Calculated properties

According to r²SCAN+rVV10, a shorted capacitor of wurtzite Al0.86B0.14N (0001) between Pt(111) electrodes (8 cation planes thick, ordered alloy with zigzag chains of the rarer cation, fcc Pt strained to fit the film, abrupt single-domain model) (remark: not checked against measurements) has a lower principal strain of the electrode to fit the film (positive if tensile) of -4.0 % and a higher principal strain of the electrode to fit the film (positive if tensile) of -3.7 %.
At the r²SCAN on r²SCAN+rVV10 geometries level, a surface Hf atom (bonded to 6 O, and to O of the adsorbate; 1.6 Å below the adsorbate-free surface's top heavy atom) beside the adsorbed product of the step O-Zr(C5H5)(NMe2)2* + H2O → O-Zr(C5H5)(NMe2)(OH)* + HNMe2 (earlier: ZrCp(NMe2)3 binds at O-H and loses NMe2 as HNMe2) on hydroxylated (-111) surface of monoclinic HfO$_2$ with 2.3 terminal and 2.3 bridging OH groups per nm² (at a coverage of 0.76/nm²) (remark: the product may have lower forms) shows a Bader charge of Hf (ground state) of 2.68 e and a Bader charge of Hf (with the core hole, counting its charge) of 2.83 e.
At the transition-state theory on r²SCAN+rVV10 level, the reaction SiHCl* → SiCl* + H* (decomposition of an adsorbed fragment; the group's H moves to a surface Ge atom that is two bonds from its site) bridging the two atoms of one dimer (Ge and Ge) on Ge-capped Si(001)-(2×1) surface, otherwise clean (cell area 2.36 nm²) (remark: this method missed its lab check on barriers) shows a log10 of the rate constant of crossing the barrier in s⁻¹ (400 °C) of 5.0, a log10 of the rate constant of crossing the barrier in s⁻¹ (600 °C) of 6.9, a log10 of the rate constant of crossing the barrier in s⁻¹ (800 °C) of 8.0 and a log10 of the rate constant of crossing the barrier in s⁻¹ (1000 °C) of 8.8.
At the DD-r²SCAN level, a zinc atom occupying a silicon lattice site (ZnSi) in 3C-silicon carbide (spin state with total moment 2 μB for defect charge 0 and 1 μB for defect charge -1) shows a transition level above valence band (0/-1) of 0.95 eV and a transition level below conduction band (0/-1) of 1.65 eV.
At the DFT (PBEsol) level, the band of the symmetric Hf-O stretch of O bonded to C and Hf (mixed with the O-C stretch of CH3 bonded to O; one mode per cell) at the reacting site after the step O-Hf(OMe)3* + H2O → O-Hf(OH)(OMe)2* + MeOH (earlier: Hf(OMe)4 monomer binds at O-H and loses OMe as MeOH) on α-cristobalite SiO2(101) with 4.9 single silanols per nm² (1.6 nm² cell) (remark: the product may have lower forms) shows a mean length of the stretching bonds of 1.906 Å.
According to r²SCAN+rVV10, initially bare Ru(10-10), after adsorbing 8.7 Cl per nm² (0.92 nm² cell) (remark: from a provisional projection; r2SCAN+rVV10's magnetism here may be an artefact) has a mean Cl-Ru ICOHP (added Cl bonded to 3 Ru) of -1.79 eV and a mean Cl-Ru bond order ICOBI (added Cl bonded to 3 Ru) of 0.25.
At the RPBE on r²SCAN geometries level, the recoil ejection of F from the surface of Si(110), with one H on each top Si atom, then modified (H replaced by F: 4.8 per nm²) (kick along the outward normal to the F atom, which has 1 F-Si bond to the surface and lies 0.01 Å below the highest atom, 1.25 nm² cell at 0 K) (remark: the same calculation in r2SCAN missed its lab check on differences between elements' cohesive energies) shows a frozen-atom removal energy (to take neutral F far away with every atom frozen) of 5.53 eV.
According to hybrid DFT (HSE06), a bismuth atom occupying a gallium lattice site (BiGa) in monoclinic gallium(III) oxide (at the Ga site with 6 O neighbors (average distance 2.00 Å), spin moment 1 μB in the +1 charge state and 0 μB in the 0 charge state) (remark: such values missed their lab check) has an emission width at 0 K (electron capture at charge +1) of 0.55 eV.
At the r²SCAN on HSE06 geometries level, a defect pair of a hafnium atom occupying an aluminum lattice site and an oxygen atom occupying a nitrogen lattice site (HfAl–ON) in AlN (aluminum nitride) (charge +1, spin 1/2, about C1 symmetry, nucleus: N with 3 Al at 1.87 to 1.90 Å and 1 Hf at 2.10 Å, 2.1 Å from the atom with the most spin) (remark: in a test radical the isotropic part was over 25% off the all-electron value) shows an isotropic ¹⁴N hyperfine coupling a of 15.5 MHz and an axial ¹⁴N hyperfine coupling b (A∥ = a + 2b) of 1.96 MHz.
At the CCSD(T) with measured sublimation enthalpies level, the overall W(s) deposition reaction from WOCl$_4$(g) and CO(g), releasing CO$_2$(g) and 2 Cl$_2$(g) shows a reaction enthalpy at 298 K of 4.15 eV.
At the DFT (r2SCAN) level, rocksalt-structured Al$_{0.67}$Sc$_{0.33}$N with 8.33% of its cation sites taken by Zn and 8.33% by Si (cell and ions relaxed to zero stress, single Al$_{24}$Sc$_{16}$Si$_4$Zn$_4$N$_{48}$ SQS cell) (remark: the same calculation in r2SCAN+rVV10 missed its lab check) shows an energy relative to the wurtzite phase of 228.2 meV per formula unit.
At the hybrid DFT (HSE06) level, a Si vacancy near the interface of SiO2 on Si0.75Ge0.25(110) strained to Si (2.9 Å into the Si0.75Ge0.25 from interface 1) (remark: one site in one model; a metastable level; the carrier is trapped on other atoms nearby; this method missed its lab check) shows a transition level above valence band of Si0.75Ge0.25 (-1/-2) of 0.70 eV.
At the HSE06 on r²SCAN+rVV10 geometries level, Pca2₁ HfO$_2$ with Ba on 6.25% and Ta on 12.5% of the cation sites (stress-free, single Hf$_{26}$Ta$_4$Ba$_2$O$_{64}$ special quasirandom structure, lowest-barrier path found without constraints for polarization reversal in 32 formula units) shows a calculated band gap (at the transition state) of 5.03 eV.
At the PBEsol ΔSCF on r²SCAN+rVV10 geometries level, an F atom (in F4Mo; bonded to Mo, and to Ta of the surface; one of 4 alike) of reacted MoF6 (split into F4Mo (on Ta) and 2 × F (on Ta)) on clean Ta(110) surface (at a coverage of 0.81/nm²) (remark: not checked against measurements; other products may be lower) shows a core-level F 1s binding-energy shift (relative to F bonded to Mo in gaseous MoF6, after adding the adsorbate-free surface's work function) of -3.55 eV.
At the HISS level, a defect pair of a tin atom occupying a gallium lattice site and a hydrogen interstitial defect ($\mathrm{Sn_{Ga}}$–$\mathrm{H_{i}}$) in GaN (gallium nitride) (total magnetic moment 1 μB for q = +1 and 0 μB for q = 0, metastable configuration at q = +1) (remark: one charge is never the lowest (negative U); such values missed their lab check) shows an emission width at 0 K (electron capture at charge +1) of 0.62 eV.
According to r²SCAN+rVV10, the band of the O-H stretch of hydrogen-bonded OH bonded to two Al (the higher in wavenumber of 2 such; one mode per cell) at the reacting site before the step O-SiMe3* + ZnEt2 → O-ZnEt* + SiMe3Et (earlier: SiMe3(NMe2) binds at O-H and loses NMe2 as HNMe2) on hydroxylated α-Al2O3(0001), with 15.3 bridging OH per nm² (1.4 nm² cell) (remark: such values missed their lab check in r2SCAN+rVV10; rough for a hydrogen-bonded group) has an anharmonic wavenumber (Morse estimate) of 3665 cm-1.
According to hybrid DFT (HSE06), interstitial H (charge 0; as H on metal; nearest metals Ga at 2.1 Å, Ga at 2.1 Å, Ga at 2.6 Å, Ga at 3.0 Å and Ga at 3.1 Å) in amorphous In-Ga-O with In:Ga = 1:5 (remark: not checked against measurements; a learned potential made the glass) has an energy relative to the mean of the two neighbouring charge states (positive if this form is never stable, counting only the hydride at -1) of 2.07 eV.
At the r²SCAN with half a core hole level, the mean spectrum of 64 random O atoms in a-InGaZnO$_4$ obtained at a quenching rate of 3 K ps⁻¹ (pristine structure, 1 eV smearing, energy scale set by matching the ZnO peak to experiment) (remark: such values missed their lab check; a learned potential made the glass) shows an onset of the O K-edge absorption (where the cross-section reaches 0.25 Mb) of 532.00 eV, a centroid of the O K-edge absorption (over 528 to 548 eV) of 538.85 eV, a peak energy of the O K-edge absorption (1st of 2 peaks) of 535.3 eV and a peak energy of the O K-edge absorption (2nd of 2 peaks) of 537.6 eV.
According to PBEsol on r²SCAN geometries, Cu in solid solution in Mo$_3$Si (trimolybdenum silicide) (Pm-3n) (chemical potentials bounded by the elemental phases or spontaneous vacancy formation, competing compounds not considered) (remark: the same calculation in r2SCAN missed its lab check; this route is in doubt) has an equilibrium activation energy of diffusion by Mo vacancies, from its most stable site (Mo-rich) of 5.86 eV and an equilibrium activation energy of diffusion by Mo vacancies, from its most stable site (Si-rich) of 3.53 eV.
According to ωB97X-D3(BJ), the gas-phase ligand exchange MoOF4 + TiCl4 → MoOClF3 + TiCl3F has a reaction entropy at 298 K and 1 bar of 23.5 J/(mol K) and a zero-point contribution to the reaction enthalpy of -0.1 kJ/mol.
According to DD-PBE0 on HSE06 geometries, a defect pair of a lithium atom occupying a magnesium lattice site and a nitrogen atom occupying an oxygen lattice site (LiMg–NO) in MgO (magnesium oxide) (charge 0, spin 1, about C2v symmetry, nucleus: Li with 5 O at 1.96 to 2.16 Å and 1 N at 2.28 Å, part of the defect, 2.28 Å from the atom with the most spin) has an isotropic ⁷Li hyperfine coupling a of 0.15 MHz, an axial ⁷Li hyperfine coupling b (A∥ = a + 2b) of 2.47 MHz, a quadrupole coupling eQVzz/h of ⁷Li of 0.04 MHz and a net spin on the atom (in its Voronoi cell) of 0.018 electrons.
At the PBEsol ΔSCF on r²SCAN+rVV10 geometries level, a Cl atom (bonded to P; one of 3 alike) of intact adsorbed POCl3 on clean Cu(111) surface (at a coverage of 1.14/nm²) (remark: not checked against measurements; at best metastable, as a reacted form is lower) shows a core-level Cl 2p3/2 binding-energy shift (relative to Cl bonded to P in gaseous POCl3, after adding the adsorbate-free surface's work function) of -1.91 eV.
At the ωB97X-D3(BJ) level, the reactant complex of the gas-phase protolysis MoI4 + H2O2 → Mo(OOH)I3 + HI (triplet) shows a Mo-I distance (bond that the reaction breaks) of 2.58 Å, a Mo-I Mayer bond order (bond that the reaction breaks) of 1.13, a H-O distance (bond that the reaction breaks) of 0.98 Å, a H-O Mayer bond order (bond that the reaction breaks) of 0.93, a Mo-O distance (bond that the reaction forms) of 2.33 Å and a Mo-O Mayer bond order (bond that the reaction forms) of 0.30.
At the r²SCAN on HSE06 geometries level, a defect pair of an antimony atom occupying a germanium lattice site and a vacancy on the germanium sublattice (SbGe–VGe) in rutile germania (charge -2, spin 1/2, about C1 symmetry, nucleus: Sb with 6 O at 1.86 to 2.04 Å, part of the defect, 4.44 Å from the atom with the most spin) shows a net spin on the atom (in its Voronoi cell) of 0.000 electrons.
According to DFT (r2SCAN), N-doped Au Σ5 (210)[001] symmetric tilt grain boundary (fcc) (solute in its most stable interstitial site, area per solute 0.76 nm²) (remark: this method missed its lab check) has a segregation energy from an interstitial site in bulk Au (negative if bound) of -0.59 eV.
At the rev-vdW-DF2 level, the reaction Zr(CH3O)(MeCp)(CH3)* → Zr(MeCp)(CH3)* + CH3O* on Si-terminated ZrSi2(021) (axes c < a < b) shows a Zr-O distance in the transition state (breaking bond) of 2.81 Å, a magnitude of the transition state's imaginary frequency (rigid slab) of 68 cm-1, a net Bader charge on the adsorbate in the transition state of -0.16 e and a zero-point correction to the forward barrier of -0.01 eV.
At the optB88-vdW//rev-vdW-DF2 level, the reaction Ni(EtCp)2* → Ni(cyclo[C(CHCH3)CHCHCHCH])(EtCp)* + H* on Ni/Si-terminated NiSi(111) precovered with 2.6 Si per nm² (1.54 nm² cell) (remark: the same calculation in rev-vdW-DF2 missed its lab check on clean surfaces' barriers; the clean surface was searched harder than the layer) shows an energy of the transition state less that on the clean surface, both relative to the gas of 0.40 eV.
According to rev-vdW-DF2, the reaction RuCl2(CO)3* → RuCl(CO)3* + Cl* on Ru/Si-terminated CsCl-type RuSi(110) precovered with 5.1 Cl per nm² (0.97 nm² surface supercell) (remark: this method missed its lab check on clean surfaces' barriers; the surface itself rearranges; the layer rearranges into a higher form than its reference, and a lower one may exist) has an energy of the transition state relative to the gas-phase reactant of -1.79 eV and an energy of the transition state less that on the clean surface, both relative to the gas of 1.09 eV.
At the DFT (PBEsol) level, the band of the bend of NH bonded to two Si (2 modes per cell) at the reacting site before the step N-H* + Hf(NMe2)4 → N-Hf(NMe2)3* + HNMe2 on β-Si$_3$N$_4$(10-10) with 4.5 NH$_2$/nm² and 4.5 NH/nm² (1.3 nm² surface cell) (remark: such values missed their lab check in r2SCAN+rVV10) shows a harmonic wavenumber (intensity-weighted mean) of 1134 cm-1.
At the r²SCAN+rVV10 level, CO adsorbed on Pt(111), with a quarter layer of O in fcc hollows (2×2) (coverage 0.94 per nm², intact) (remark: at best metastable, as a reacted form is lower in r2SCAN+rVV10; a bond of the surface opens) shows a shortest bond from adsorbate C to surface Pt of 2.07 Å, a shortest bond from adsorbate C to surface O of 1.28 Å and a largest change in C-O bond length on adsorption of 0.068 Å.
At the DFT (r2SCAN) level, Ga-site-doped InGaZnO$_4$ (R3m, Nb/(Nb + Ga) = 4 at.%, N_Nb = 4.9×10²⁰ cm⁻³) (Ga and Zn ordered into separate layers, periodic C$_{1h}$ impurity centers in the neutral charge state, lattice vectors from r2SCAN before doping, SOC off) (remark: the same calculation in HSE06 missed its lab check) shows a calculated change in the band gap (undoped host with as many electrons in jellium) of -0.002 eV, a rise of the absorption edge (undoped host with as many electrons in jellium) of 1.145 eV, an optical effective mass (undoped host with as many electrons in jellium) of 0.413 m_e and a unscreened plasma energy (undoped host with as many electrons in jellium) of 1.81 eV.
At the r²SCAN-D4/SMD//B3LYP-D4 with no outer waters level, the ligand exchange [Fe(C$_5$H$_7$O$_2$)(H$_2$O)$_4$]²⁺ + C$_5$H$_7$O$_2$⁻ ⇄ [Fe(C$_5$H$_7$O$_2$)$_2$(H$_2$O)$_2$]⁺ + 2 H$_2$O in aqueous medium (ligand, in any protonation state: acetylacetonate) (remark: the same calculation in ωB97M-V/SMD missed its lab check; the method's mean absolute error on like measurements is 10.1 log units) shows a log10 of the binding constant at 25 °C of 22.0.